* monoclinic Al$_3$Hf$_2$Ge$_2$ (space group C2/m, monoclinic): DFT-r2SCAN 450 nm reflectance 55 %, 550 nm reflectance 55 %, 633 nm reflectance 56 %, 650 nm reflectance 56 %
* orthorhombic GaPdYb (space group Pnma, orthorhombic): DFT-r2SCAN 450 nm reflectance 52 %, 550 nm reflectance 58 %, 633 nm reflectance 60 %, 650 nm reflectance 62 %
* orthorhombic Zn$_2$Ag$_3$Sr (space group Cmcm, orthorhombic): DFT-r2SCAN 450 nm reflectance 69 %, 550 nm reflectance 72 %, 633 nm reflectance 74 %, 650 nm reflectance 74 %
* hexagonal W$_5$N$_6$ (space group P6$_3$/mcm, hexagonal): DFT-r2SCAN 450 nm reflectance 45 %, 550 nm reflectance 48 %, 633 nm reflectance 48 %, 650 nm reflectance 48 %
* tetragonal Al$_3$Ga$_3$Ta$_2$ (space group P$\bar{4}$m2, tetragonal): DFT-r2SCAN 450 nm reflectance 56 %, 550 nm reflectance 53 %, 633 nm reflectance 52 %, 650 nm reflectance 52 %
* orthorhombic AlGaPtRu (space group Pmmm, orthorhombic): DFT-r2SCAN 450 nm reflectance 42 %, 550 nm reflectance 49 %, 633 nm reflectance 48 %, 650 nm reflectance 48 %
* orthorhombic SnMoSb (space group Fddd, orthorhombic): DFT-r2SCAN 450 nm reflectance 49 %, 550 nm reflectance 47 %, 633 nm reflectance 45 %, 650 nm reflectance 45 %
* tetragonal Sn$_2$Ni$_9$Ta (space group P4/mmm, tetragonal): DFT-r2SCAN 450 nm reflectance 53 %, 550 nm reflectance 59 %, 633 nm reflectance 62 %, 650 nm reflectance 62 %
* Sc2Ir2Zn (space group Immm): DFT-r2SCAN 450 nm reflectance 46 %, 550 nm reflectance 45 %, 633 nm reflectance 48 %, 650 nm reflectance 49 %
* orthorhombic Pt$_4$Sc$_5$Ge$_6$ (space group Immm, orthorhombic): DFT-r2SCAN 450 nm reflectance 49 %, 550 nm reflectance 48 %, 633 nm reflectance 50 %, 650 nm reflectance 50 %
* tetragonal Al$_2$AuY$_2$ (space group P4/mbm, tetragonal): DFT-r2SCAN 450 nm reflectance 49 %, 550 nm reflectance 47 %, 633 nm reflectance 53 %, 650 nm reflectance 54 %
* tetragonal In$_2$Cd$_2$PtRhLi$_2$ (space group P$\bar{4}$m2, tetragonal): DFT-r2SCAN 450 nm reflectance 42 %, 550 nm reflectance 49 %, 633 nm reflectance 64 %, 650 nm reflectance 67 %
* tetragonal Ga$_2$Cu$_4$TiSc (space group P4/mmm, tetragonal): DFT-r2SCAN 450 nm reflectance 43 %, 550 nm reflectance 38 %, 633 nm reflectance 45 %, 650 nm reflectance 47 %
* SrIr2Si2 (space group P4/nmm): DFT-r2SCAN 450 nm reflectance 46 %, 550 nm reflectance 48 %, 633 nm reflectance 57 %, 650 nm reflectance 57 %
* orthorhombic Bi$_4$PdRhBa$_2$ (space group Amm2, orthorhombic): r²SCAN+rVV10 450 nm reflectance 42 %, 550 nm reflectance 44 %, 633 nm reflectance 49 %, 650 nm reflectance 50 %
* hexagonal CuPdIrMg$_3$Y$_3$ (space group P$\bar{6}$, hexagonal): DFT-r2SCAN 450 nm reflectance 54 %, 550 nm reflectance 58 %, 633 nm reflectance 59 %, 650 nm reflectance 60 %
* orthorhombic CuRhLa (space group Imma, orthorhombic): DFT-r2SCAN 450 nm reflectance 55 %, 550 nm reflectance 53 %, 633 nm reflectance 53 %, 650 nm reflectance 54 %
* trigonal AlGa$_6$La$_2$ (space group P$\bar{3}$m1, trigonal): DFT-r2SCAN 450 nm reflectance 63 %, 550 nm reflectance 65 %, 633 nm reflectance 64 %, 650 nm reflectance 63 %
* orthorhombic SnNi$_3$ (space group Pmmn, orthorhombic): DFT-r2SCAN 450 nm reflectance 45 %, 550 nm reflectance 56 %, 633 nm reflectance 60 %, 650 nm reflectance 61 %
* monoclinic Ag$_9$Mg$_3$Sr (space group C2/m, monoclinic): DFT-r2SCAN 450 nm reflectance 83 %, 550 nm reflectance 85 %, 633 nm reflectance 86 %, 650 nm reflectance 86 %
* cubic GaIn$_8$Ag$_3$ (space group Pm$\bar{3}$m, cubic): DFT-r2SCAN 450 nm reflectance 81 %, 550 nm reflectance 83 %, 633 nm reflectance 83 %, 650 nm reflectance 83 %
* monoclinic Al$_3$Ag$_7$ (space group C2/m, monoclinic): DFT-r2SCAN 450 nm reflectance 67 %, 550 nm reflectance 66 %, 633 nm reflectance 70 %, 650 nm reflectance 71 %
* cubic BiSrBa (space group F$\bar{4}$3m, cubic): r²SCAN+rVV10 450 nm reflectance 36 %, 550 nm reflectance 26 %, 633 nm reflectance 23 %, 650 nm reflectance 22 %
* orthorhombic CoCa$_2$O$_4$ (space group Immm, orthorhombic): r²SCAN+U 450 nm reflectance 22 %, 550 nm reflectance 25 %, 633 nm reflectance 26 %, 650 nm reflectance 25 %